Relaxed structures from a DFT study of SiHI2 adsorbed on Si-terminated CoSi2(111) precovered with 3.6 CO per nm²

They can include metastable forms and reference structures, such as a clean host or a free molecule. Learned potentials proposed many of the starting structures, and made any amorphous part.

A slab (C4Co36HI2O4Si73), relaxed in rev-vdW-DF2 with the first 54 atoms held:
120
Lattice="11.3475 0 0 -5.6737 9.8272 0 0 0 27.5" pbc="T T F"
Si 0 2.184 6
Si 3.783 2.184 6
Si 7.565 2.184 6
Si -1.891 5.46 6
Si 1.891 5.46 6
Si 5.674 5.46 6
Si -3.782 8.735 6
Si 0 8.735 6
Si 3.783 8.735 6
Co 1.891 1.092 6.772
Co 5.674 1.092 6.772
Co 9.456 1.092 6.772
Co 0 4.368 6.772
Co 3.783 4.368 6.772
Co 7.565 4.368 6.772
Co -1.891 7.643 6.772
Co 1.891 7.643 6.772
Co 5.674 7.643 6.772
Si 0 0 7.544
Si 3.783 0 7.544
Si 7.565 0 7.544
Si -1.891 3.276 7.544
Si 1.891 3.276 7.544
Si 5.674 3.276 7.544
Si -3.783 6.552 7.544
Si 0 6.552 7.544
Si 3.783 6.552 7.544
Si 1.891 1.092 9.088
Si 5.674 1.092 9.088
Si 9.456 1.092 9.088
Si 0 4.368 9.088
Si 3.783 4.368 9.088
Si 7.565 4.368 9.088
Si -1.891 7.643 9.088
Si 1.891 7.643 9.088
Si 5.674 7.643 9.088
Co 0 0 9.861
Co 3.783 0 9.861
Co 7.565 0 9.861
Co -1.891 3.276 9.861
Co 1.891 3.276 9.861
Co 5.674 3.276 9.861
Co -3.783 6.552 9.861
Co 0 6.552 9.861
Co 3.783 6.552 9.861
Si 0 2.184 10.633
Si 3.783 2.184 10.633
Si 7.565 2.184 10.633
Si -1.891 5.46 10.633
Si 1.891 5.46 10.633
Si 5.674 5.46 10.633
Si -3.782 8.735 10.633
Si 0 8.735 10.633
Si 3.783 8.735 10.633
Si 3.756 0.018 12.166
Si 1.886 3.26 12.167
Si 5.673 3.293 12.16
Si 9.426 3.289 12.176
Si 7.536 6.549 12.154
Si 0.004 6.572 12.171
Si 3.77 6.574 12.151
Si -5.672 9.824 12.161
Si 1.876 9.82 12.175
Co -0.029 2.178 12.932
Co -1.904 5.491 12.939
Co 1.9 5.451 12.935
Co 3.795 2.2 12.998
Co 7.543 2.172 12.98
Co 5.636 5.483 12.996
Co -3.797 8.716 12.991
Co -0.035 8.762 12.997
Co 3.789 8.751 12.982
Si 1.873 1.101 13.68
Si 5.663 1.103 13.749
Si 9.438 1.1 13.729
Si -0.013 4.373 13.661
Si 3.766 4.376 13.707
Si 7.552 4.378 13.677
Si 1.879 7.646 13.667
Si -1.908 7.653 13.718
Si 5.654 7.656 13.718
Si -0.062 2.19 15.197
Si 1.9 5.418 15.204
Si -1.878 5.51 15.208
Si 3.775 2.235 15.275
Si 7.559 2.164 15.263
Si 5.605 5.502 15.265
Si -3.821 8.699 15.266
Si -0.047 8.745 15.284
Si 3.792 8.767 15.263
Co 1.865 1.099 15.987
Co -0.017 4.374 15.978
Co 7.547 4.388 15.978
Co 1.871 7.635 15.956
Co 9.421 1.1 16.234
Co 5.659 1.102 16.395
Co 3.764 4.367 16.389
Co -1.909 7.658 16.364
Co 5.652 7.659 16.404
Si 3.667 0.057 16.614
Si 1.763 3.232 16.646
Si 5.752 3.345 16.63
Si -1.898 3.364 16.608
Si 0.079 6.494 16.638
Si 7.56 6.462 16.625
Si 3.667 6.608 16.638
Si 0.024 0.092 16.661
Si 1.897 9.722 16.719
C 5.435 1.206 18.125
C 3.707 4.351 18.133
C 5.763 7.578 18.146
C -1.829 7.667 18.108
Si 9.259 1.342 18.463
H 8.271 2.31 19.04
O 5.262 1.29 19.272
O 3.674 4.354 19.295
O 5.853 7.511 19.303
O -1.788 7.679 19.27
I 2.518 9.094 19.608
I -0.044 1.723 19.864

A slab (C4Co36HI2O4Si73), relaxed in rev-vdW-DF2 with the first 54 atoms held:
120
Lattice="11.3475 0 0 -5.6737 9.8272 0 0 0 27.5" pbc="T T F"
Si 0 2.184 6
Si 3.783 2.184 6
Si 7.565 2.184 6
Si -1.891 5.46 6
Si 1.891 5.46 6
Si 5.674 5.46 6
Si -3.782 8.735 6
Si 0 8.735 6
Si 3.783 8.735 6
Co 1.891 1.092 6.772
Co 5.674 1.092 6.772
Co 9.456 1.092 6.772
Co 0 4.368 6.772
Co 3.783 4.368 6.772
Co 7.565 4.368 6.772
Co -1.891 7.643 6.772
Co 1.891 7.643 6.772
Co 5.674 7.643 6.772
Si 0 0 7.544
Si 3.783 0 7.544
Si 7.565 0 7.544
Si -1.891 3.276 7.544
Si 1.891 3.276 7.544
Si 5.674 3.276 7.544
Si -3.783 6.552 7.544
Si 0 6.552 7.544
Si 3.783 6.552 7.544
Si 1.891 1.092 9.088
Si 5.674 1.092 9.088
Si 9.456 1.092 9.088
Si 0 4.368 9.088
Si 3.783 4.368 9.088
Si 7.565 4.368 9.088
Si -1.891 7.643 9.088
Si 1.891 7.643 9.088
Si 5.674 7.643 9.088
Co 0 0 9.861
Co 3.783 0 9.861
Co 7.565 0 9.861
Co -1.891 3.276 9.861
Co 1.891 3.276 9.861
Co 5.674 3.276 9.861
Co -3.783 6.552 9.861
Co 0 6.552 9.861
Co 3.783 6.552 9.861
Si 0 2.184 10.633
Si 3.783 2.184 10.633
Si 7.565 2.184 10.633
Si -1.891 5.46 10.633
Si 1.891 5.46 10.633
Si 5.674 5.46 10.633
Si -3.782 8.735 10.633
Si 0 8.735 10.633
Si 3.783 8.735 10.633
Si 5.681 3.272 12.145
Si 0.002 -0.001 12.166
Si 3.774 0.028 12.153
Si 7.533 0.019 12.172
Si 1.883 3.266 12.168
Si 9.423 3.294 12.172
Si 7.537 6.545 12.153
Si -0.015 6.56 12.182
Si 3.787 6.564 12.168
Co -0.028 2.182 12.93
Co 1.9 5.455 12.939
Co -3.774 8.731 12.938
Co 3.77 8.76 12.93
Co 3.793 2.204 13.001
Co 7.55 2.193 13.049
Co 5.661 5.44 13.001
Co -1.931 5.479 12.998
Co -0.037 8.76 12.998
Si 1.874 1.099 13.67
Si 5.657 1.104 13.741
Si 9.449 1.096 13.723
Si -0.011 4.374 13.668
Si 3.767 4.377 13.703
Si 7.546 4.377 13.741
Si -1.912 7.655 13.725
Si 1.88 7.65 13.668
Si 5.66 7.655 13.67
Si -0.041 2.161 15.199
Si 1.918 5.444 15.22
Si -3.785 8.737 15.198
Si 3.782 8.782 15.199
Si 3.747 2.222 15.271
Si 7.577 2.177 15.329
Si -1.932 5.501 15.284
Si 5.623 5.472 15.27
Si -0.057 8.75 15.284
Co 1.868 1.102 15.987
Co -0.021 4.382 15.965
Co 1.869 7.655 15.966
Co 5.653 7.659 15.986
Co 9.45 1.096 16.257
Co 5.65 1.099 16.411
Co 3.75 4.386 16.409
Co 7.547 4.384 16.41
Co -1.908 7.653 16.373
Si 5.645 3.292 16.605
Si 0.087 6.502 16.634
Si -5.631 9.803 16.64
Si 3.652 0.053 16.651
Si 1.754 3.232 16.655
Si -1.799 3.297 16.656
Si 7.454 6.638 16.651
Si 3.753 6.692 16.656
Si 1.919 9.738 16.656
C -1.809 7.595 18.117
C 5.583 1.046 18.155
C 3.668 4.433 18.151
C 7.561 4.466 18.155
Si 9.448 1.098 18.535
H 8.278 1.767 19.182
O 5.521 1.022 19.315
O 3.629 4.455 19.312
O 7.553 4.529 19.315
O -1.764 7.568 19.277
I -0.03 2.3 19.76
I 3.689 8.706 19.762

A slab (C4Co36HI2O4Si73), relaxed in rev-vdW-DF2 with the first 54 atoms held:
120
Lattice="11.3475 0 0 -5.6737 9.8272 0 0 0 27.5" pbc="T T F"
Si 0 2.184 6
Si 3.783 2.184 6
Si 7.565 2.184 6
Si -1.891 5.46 6
Si 1.891 5.46 6
Si 5.674 5.46 6
Si -3.782 8.735 6
Si 0 8.735 6
Si 3.783 8.735 6
Co 1.891 1.092 6.772
Co 5.674 1.092 6.772
Co 9.456 1.092 6.772
Co 0 4.368 6.772
Co 3.783 4.368 6.772
Co 7.565 4.368 6.772
Co -1.891 7.643 6.772
Co 1.891 7.643 6.772
Co 5.674 7.643 6.772
Si 0 0 7.544
Si 3.783 0 7.544
Si 7.565 0 7.544
Si -1.891 3.276 7.544
Si 1.891 3.276 7.544
Si 5.674 3.276 7.544
Si -3.783 6.552 7.544
Si 0 6.552 7.544
Si 3.783 6.552 7.544
Si 1.891 1.092 9.088
Si 5.674 1.092 9.088
Si 9.456 1.092 9.088
Si 0 4.368 9.088
Si 3.783 4.368 9.088
Si 7.565 4.368 9.088
Si -1.891 7.643 9.088
Si 1.891 7.643 9.088
Si 5.674 7.643 9.088
Co 0 0 9.861
Co 3.783 0 9.861
Co 7.565 0 9.861
Co -1.891 3.276 9.861
Co 1.891 3.276 9.861
Co 5.674 3.276 9.861
Co -3.783 6.552 9.861
Co 0 6.552 9.861
Co 3.783 6.552 9.861
Si 0 2.184 10.633
Si 3.783 2.184 10.633
Si 7.565 2.184 10.633
Si -1.891 5.46 10.633
Si 1.891 5.46 10.633
Si 5.674 5.46 10.633
Si -3.782 8.735 10.633
Si 0 8.735 10.633
Si 3.783 8.735 10.633
Si 11.32 0.025 12.162
Si 1.9 3.285 12.161
Si 5.642 3.294 12.171
Si 9.443 3.262 12.169
Si -3.779 6.568 12.17
Si -0.008 6.577 12.163
Si 3.751 6.55 12.16
Si -1.913 9.82 12.162
Si 1.893 9.824 12.162
Co 7.527 2.18 12.941
Co -1.88 5.452 12.94
Co 5.659 5.491 12.94
Co 0.01 2.207 12.993
Co 3.772 2.165 12.999
Co 1.86 5.474 12.982
Co 3.768 8.722 12.981
Co -3.823 8.76 12.986
Co 0.004 8.755 12.979
Si 1.875 1.103 13.734
Si 5.663 1.094 13.718
Si 9.437 1.103 13.673
Si -0.01 4.381 13.718
Si 3.769 4.38 13.685
Si 7.55 4.375 13.666
Si -1.906 7.648 13.659
Si 1.872 7.651 13.739
Si 5.651 7.654 13.71
Si 7.487 2.188 15.216
Si -1.876 5.431 15.212
Si 5.674 5.526 15.208
Si -0.006 2.236 15.27
Si 3.791 2.168 15.274
Si 1.826 5.494 15.257
Si -3.854 8.748 15.262
Si 3.751 8.712 15.257
Si 0.012 8.768 15.26
Co -1.924 7.657 15.945
Co 9.428 1.113 15.97
Co 3.769 4.392 15.995
Co 7.543 4.384 15.982
Co 1.853 7.66 16.261
Co 1.866 1.112 16.386
Co 5.648 1.107 16.39
Co -0.018 4.38 16.383
Co 5.653 7.666 16.365
Si 11.223 0.065 16.629
Si 9.326 3.24 16.634
Si 1.97 3.349 16.63
Si 5.668 3.411 16.636
Si -3.704 6.503 16.62
Si 3.741 6.496 16.629
Si -1.912 9.729 16.616
Si 7.629 0.048 16.69
Si -0.112 6.626 16.702
C 1.862 1.067 18.133
C 5.492 1.294 18.119
C -0.054 4.107 18.107
C 5.844 7.576 18.099
Si 1.863 7.541 18.499
H 2.43 6.361 19.229
O 1.858 1.032 19.295
O 5.365 1.427 19.267
O -0.069 3.903 19.252
O 5.969 7.517 19.253
I -0.449 7.464 19.64
I 2.913 9.481 19.749

A slab (C4Co36HI2O4Si73), relaxed in rev-vdW-DF2 with the first 54 atoms held:
120
Lattice="11.3475 0 0 -5.6737 9.8272 0 0 0 27.5" pbc="T T F"
Si 0 2.184 6
Si 3.783 2.184 6
Si 7.565 2.184 6
Si -1.891 5.46 6
Si 1.891 5.46 6
Si 5.674 5.46 6
Si -3.782 8.735 6
Si 0 8.735 6
Si 3.783 8.735 6
Co 1.891 1.092 6.772
Co 5.674 1.092 6.772
Co 9.456 1.092 6.772
Co 0 4.368 6.772
Co 3.783 4.368 6.772
Co 7.565 4.368 6.772
Co -1.891 7.643 6.772
Co 1.891 7.643 6.772
Co 5.674 7.643 6.772
Si 0 0 7.544
Si 3.783 0 7.544
Si 7.565 0 7.544
Si -1.891 3.276 7.544
Si 1.891 3.276 7.544
Si 5.674 3.276 7.544
Si -3.783 6.552 7.544
Si 0 6.552 7.544
Si 3.783 6.552 7.544
Si 1.891 1.092 9.088
Si 5.674 1.092 9.088
Si 9.456 1.092 9.088
Si 0 4.368 9.088
Si 3.783 4.368 9.088
Si 7.565 4.368 9.088
Si -1.891 7.643 9.088
Si 1.891 7.643 9.088
Si 5.674 7.643 9.088
Co 0 0 9.861
Co 3.783 0 9.861
Co 7.565 0 9.861
Co -1.891 3.276 9.861
Co 1.891 3.276 9.861
Co 5.674 3.276 9.861
Co -3.783 6.552 9.861
Co 0 6.552 9.861
Co 3.783 6.552 9.861
Si 0 2.184 10.633
Si 3.783 2.184 10.633
Si 7.565 2.184 10.633
Si -1.891 5.46 10.633
Si 1.891 5.46 10.633
Si 5.674 5.46 10.633
Si -3.782 8.735 10.633
Si 0 8.735 10.633
Si 3.783 8.735 10.633
Si -0.005 0.024 12.168
Si 1.901 3.266 12.165
Si 5.653 3.287 12.177
Si 9.447 3.261 12.183
Si 3.766 6.55 12.171
Si -3.774 6.565 12.181
Si -0.006 6.578 12.169
Si -1.921 9.817 12.158
Si 1.901 9.822 12.167
Co 7.535 2.171 12.948
Co -1.876 5.454 12.939
Co 1.866 5.458 12.944
Co -0.012 8.767 12.943
Co 3.777 2.148 12.984
Co 0.015 2.202 12.991
Co 5.671 5.487 12.954
Co 3.8 8.73 12.95
Co -3.811 8.752 12.989
Si 3.772 4.369 13.646
Si 5.663 1.094 13.731
Si 9.446 1.095 13.69
Si -0.004 4.38 13.735
Si 7.558 4.371 13.681
Si -1.897 7.647 13.688
Si 5.661 7.648 13.747
Si 1.881 7.652 13.67
Si 1.882 1.098 13.754
Si 7.487 2.165 15.234
Si -1.869 5.443 15.219
Si 1.849 5.491 15.233
Si 3.783 8.695 15.233
Si 0.006 8.786 15.219
Si -0.011 2.236 15.271
Si 3.79 2.156 15.275
Si 5.637 5.522 15.255
Si -3.824 8.747 15.265
Co 3.757 4.357 15.906
Co 9.426 1.103 15.993
Co 7.537 4.376 15.981
Co -1.905 7.652 15.998
Co 1.864 7.663 15.971
Co -0.041 4.374 16.337
Co 5.682 7.672 16.321
Co 1.87 1.102 16.366
Co 5.649 1.112 16.387
Si 11.227 0.074 16.624
Si 9.315 3.232 16.635
Si 1.958 3.362 16.621
Si -3.699 6.488 16.631
Si -1.902 9.73 16.646
Si 5.643 3.408 16.684
Si -0.007 6.664 16.65
Si 1.961 9.777 16.656
Si 3.7 6.51 16.751
C 5.94 7.806 18.046
C 5.72 1.017 18.129
C 1.881 1.171 18.116
C -0.226 4.351 18.078
Si 3.344 5.872 18.978
H 2.197 4.921 19.056
O -0.35 4.33 19.234
O 6.151 7.946 19.182
O 5.758 0.942 19.288
O 1.892 1.224 19.276
I 5.28 4.46 19.788
I 2.84 7.692 20.575

A slab (C4Co36HI2O4Si73), relaxed in rev-vdW-DF2 with the first 54 atoms held:
120
Lattice="11.3475 0 0 -5.6737 9.8272 0 0 0 27.5" pbc="T T F"
Si 0 2.184 6
Si 3.783 2.184 6
Si 7.565 2.184 6
Si -1.891 5.46 6
Si 1.891 5.46 6
Si 5.674 5.46 6
Si -3.782 8.735 6
Si 0 8.735 6
Si 3.783 8.735 6
Co 1.891 1.092 6.772
Co 5.674 1.092 6.772
Co 9.456 1.092 6.772
Co 0 4.368 6.772
Co 3.783 4.368 6.772
Co 7.565 4.368 6.772
Co -1.891 7.643 6.772
Co 1.891 7.643 6.772
Co 5.674 7.643 6.772
Si 0 0 7.544
Si 3.783 0 7.544
Si 7.565 0 7.544
Si -1.891 3.276 7.544
Si 1.891 3.276 7.544
Si 5.674 3.276 7.544
Si -3.783 6.552 7.544
Si 0 6.552 7.544
Si 3.783 6.552 7.544
Si 1.891 1.092 9.088
Si 5.674 1.092 9.088
Si 9.456 1.092 9.088
Si 0 4.368 9.088
Si 3.783 4.368 9.088
Si 7.565 4.368 9.088
Si -1.891 7.643 9.088
Si 1.891 7.643 9.088
Si 5.674 7.643 9.088
Co 0 0 9.861
Co 3.783 0 9.861
Co 7.565 0 9.861
Co -1.891 3.276 9.861
Co 1.891 3.276 9.861
Co 5.674 3.276 9.861
Co -3.783 6.552 9.861
Co 0 6.552 9.861
Co 3.783 6.552 9.861
Si 0 2.184 10.633
Si 3.783 2.184 10.633
Si 7.565 2.184 10.633
Si -1.891 5.46 10.633
Si 1.891 5.46 10.633
Si 5.674 5.46 10.633
Si -3.782 8.735 10.633
Si 0 8.735 10.633
Si 3.783 8.735 10.633
Si -1.905 3.306 12.146
Si -0.001 0.019 12.167
Si 3.77 0.023 12.165
Si 7.541 0.019 12.168
Si 1.857 3.276 12.154
Si 5.679 3.275 12.153
Si -0.013 6.535 12.171
Si 7.554 6.534 12.172
Si 3.77 6.555 12.182
Co 3.768 2.213 12.937
Co -3.78 8.732 12.929
Co -0.027 8.733 12.931
Co 3.77 8.766 12.941
Co -0.038 2.205 12.998
Co 7.575 2.205 12.998
Co 1.877 5.437 12.998
Co 5.664 5.437 12.999
Co -1.904 5.463 13.051
Si 1.879 1.098 13.669
Si 5.655 1.099 13.67
Si 9.44 1.099 13.706
Si -0.015 4.373 13.74
Si 3.769 4.37 13.722
Si 7.552 4.373 13.741
Si -1.906 7.659 13.723
Si 1.876 7.653 13.67
Si 5.661 7.652 13.668
Si 3.758 2.222 15.197
Si -3.766 8.753 15.198
Si -0.063 8.753 15.2
Si 3.759 8.806 15.222
Si -0.039 2.174 15.268
Si 7.555 2.175 15.269
Si 1.884 5.442 15.283
Si 5.634 5.443 15.284
Si -1.915 5.513 15.329
Co 1.868 1.108 15.985
Co 5.647 1.109 15.985
Co 1.87 7.659 15.968
Co 5.65 7.66 15.966
Co -1.915 7.679 16.254
Co 9.43 1.097 16.403
Co -0.021 4.386 16.409
Co 3.757 4.389 16.376
Co 7.534 4.387 16.411
Si 3.759 0.09 16.639
Si 9.431 3.284 16.604
Si 3.761 6.691 16.631
Si 1.886 3.176 16.652
Si 5.63 3.176 16.654
Si 0.041 6.66 16.655
Si 7.48 6.661 16.654
Si -5.591 9.771 16.657
Si 1.76 9.77 16.656
C 9.433 1.011 18.145
C 3.754 4.507 18.119
C 0.056 4.362 18.154
C 7.453 4.369 18.156
Si -1.915 7.686 18.534
H -1.908 6.34 19.185
O 9.434 0.973 19.307
O 0.106 4.327 19.314
O 7.4 4.336 19.316
O 3.752 4.564 19.279
I -3.889 8.704 19.759
I 0.049 8.725 19.759

A slab (C4Co36O4Si72), relaxed in rev-vdW-DF2 with the first 54 atoms held:
116
Lattice="11.3475 0 0 -5.6737 9.8272 0 0 0 27.5" pbc="T T F"
Si 0 2.184 6
Si 3.783 2.184 6
Si 7.565 2.184 6
Si -1.891 5.46 6
Si 1.891 5.46 6
Si 5.674 5.46 6
Si -3.782 8.735 6
Si 0 8.735 6
Si 3.783 8.735 6
Co 1.891 1.092 6.772
Co 5.674 1.092 6.772
Co 9.456 1.092 6.772
Co 0 4.368 6.772
Co 3.783 4.368 6.772
Co 7.565 4.368 6.772
Co -1.891 7.643 6.772
Co 1.891 7.643 6.772
Co 5.674 7.643 6.772
Si 0 0 7.544
Si 3.783 0 7.544
Si 7.565 0 7.544
Si -1.891 3.276 7.544
Si 1.891 3.276 7.544
Si 5.674 3.276 7.544
Si -3.783 6.552 7.544
Si 0 6.552 7.544
Si 3.783 6.552 7.544
Si 1.891 1.092 9.088
Si 5.674 1.092 9.088
Si 9.456 1.092 9.088
Si 0 4.368 9.088
Si 3.783 4.368 9.088
Si 7.565 4.368 9.088
Si -1.891 7.643 9.088
Si 1.891 7.643 9.088
Si 5.674 7.643 9.088
Co 0 0 9.861
Co 3.783 0 9.861
Co 7.565 0 9.861
Co -1.891 3.276 9.861
Co 1.891 3.276 9.861
Co 5.674 3.276 9.861
Co -3.783 6.552 9.861
Co 0 6.552 9.861
Co 3.783 6.552 9.861
Si 0 2.184 10.633
Si 3.783 2.184 10.633
Si 7.565 2.184 10.633
Si -1.891 5.46 10.633
Si 1.891 5.46 10.633
Si 5.674 5.46 10.633
Si -3.782 8.735 10.633
Si 0 8.735 10.633
Si 3.783 8.735 10.633
Si 3.756 0.015 12.173
Si 1.894 3.274 12.167
Si 5.662 3.297 12.161
Si 9.428 3.292 12.182
Si 0.002 6.572 12.178
Si 3.769 6.56 12.151
Si 7.541 6.551 12.161
Si -5.67 9.825 12.167
Si 1.874 9.815 12.178
Co -0.01 2.19 12.91
Co 7.532 2.179 12.949
Co -1.903 5.491 12.949
Co 1.899 5.457 12.948
Co 3.789 8.73 12.948
Co 3.79 2.202 12.996
Co 5.64 5.479 12.991
Co -3.794 8.72 12.996
Co -0.034 8.755 13
Si 1.873 1.103 13.693
Si 5.659 1.103 13.748
Si 9.443 1.099 13.676
Si -0.012 4.375 13.676
Si 3.766 4.379 13.723
Si 7.552 4.375 13.685
Si 1.882 7.649 13.694
Si -1.908 7.651 13.748
Si 5.656 7.652 13.723
Si -0.047 2.211 15.172
Si 7.548 2.17 15.23
Si 1.891 5.43 15.22
Si -1.887 5.482 15.231
Si 3.808 8.75 15.221
Si 3.766 2.24 15.279
Si 5.607 5.498 15.265
Si -3.839 8.721 15.279
Si -0.033 8.755 15.292
Co 1.864 1.108 16.006
Co 9.431 1.103 16.002
Co -0.022 4.384 16.002
Co 7.543 4.381 15.992
Co 1.871 7.655 16.006
Co 5.647 1.104 16.362
Co 3.763 4.378 16.371
Co -1.915 7.661 16.363
Co 5.655 7.655 16.371
Si 3.669 0.066 16.618
Si 5.747 3.336 16.631
Si 9.445 3.282 16.642
Si 7.55 6.458 16.631
Si 3.67 6.617 16.648
Si -0.034 0.135 16.67
Si 1.757 3.238 16.67
Si 0.071 6.504 16.652
Si 1.968 9.79 16.652
C 5.667 1.067 18.109
C 3.741 4.334 18.117
C -1.869 7.662 18.109
C 5.682 7.698 18.117
O 5.668 1.049 19.271
O 3.738 4.312 19.278
O -1.85 7.669 19.271
O 5.699 7.712 19.279
